Simulation summary

formula & case & functional & bond-breaking Ge···Cl distance [Å] & Ge-Cl Mayer bond order (breaking bond) & length of the forming Si–Cl bond [Å] & Mayer bond order (MBO) of the Si–Cl bond being formed \\
\hline
transition state for the gas-phase abstraction reaction GeCl$_2$ + SiCl$_3$ → GeCl + SiCl$_4$ & via the spin-doublet route & ωB97X-D3(BJ) & 2.46 & 0.52 & 2.28 & 0.75 \\